compound; space group; system; method; remark; result
ordered In0.5Ga0.5Sb; #8; -; DFT (r2SCAN); -; D(E) averaged from about 0.4 eV below to about 0.4 eV above E_F 0.382 states/eV per atom
ordered NaBr0.5Cl0.5; #123; -; MACE-MPA-0 (machine-learned potential); -; "Hill-averaged shear modulus G_H 13.00 GPa; Hill-averaged Young's modulus 32.30 GPa; mixing energy relative to NaCl and NaBr in the Fm-3m structure 9.292 meV per atom; isotropic Poisson ratio (VRH) 0.242; longitudinal acoustic velocity (polycrystalline average) 3.823 km s⁻¹; speed of sound (shear waves, polycrystal) 2.230 km s⁻¹"
ordered Cd0.5Hg0.5Se; #115; -; Stillinger-Weber (force field); -; "Hill-averaged shear modulus G_H 24.59 GPa; Hill-averaged Young's modulus 63.83 GPa; mixing energy relative to HgSe and CdSe in the F-43m structure 0.091 meV per atom; isotropic Poisson ratio (VRH) 0.298; longitudinal acoustic velocity (polycrystalline average) 3.491 km s⁻¹; speed of sound (shear waves, polycrystal) 1.874 km s⁻¹"
SnPbTe2; P4/mmm; -; r2SCAN+rVV10; -; average volume per atom 33.0 Å³/atom
WGeSi; #8; (010) surface plane, t_film = 4.6 Å; PET-OMat-S (machine-learned potential); -; surface formation energy 1.65 J m-2
B4SbP3; P-43m; neutral B vacancy, 32-atom cell; DFT (PBE); doubtful; "net μ_spin per cell 0.353 μ_B; largest local spin magnetic moment μ_spin 0.020 μ_B"
Sc3In4GaBAl3N12; #143; -; hybrid DFT (HSE06); -; calculated energy gap 2.40 eV
ordered Cd0.5Zn0.5S0.75Se0.25; #156; Li replacing Cd (next to 1 S and 3 Se), substitution level 1/8; DFT (PBEsol); -; "lattice parameter a 3.922 angstrom; c 13.27 angstrom; ⟨d⟩ from the doped site to its 4 NNs 2.429 angstrom; change in average atomic volume -2.146 %"
C15 YIr2; #227; Ag replacing Ir, substitution level 1/16; DFT (r2SCAN); -; "lattice parameter a 7.567 angstrom; ⟨d⟩ from the doped site to its 6 NNs 2.721 angstrom; change in average atomic volume 0.759 %"
chalcopyrite MgSiAs2; I-42d; -; DFT (PBEsol); -; K_0 62 GPa
Pb6S5Se; #10; In replacing Pb (site 1 of 4), substitution level 1/12; PET-OMAD-S (machine-learned potential); -; energy of substitution 0.29 eV
ZrAlN2; #164; C replacing N, dopant: C, 12.5%; DFT (PBEsol); -; D(E) averaged from about 0.4 eV below to about 0.4 eV above E_F 0.234 states/eV per atom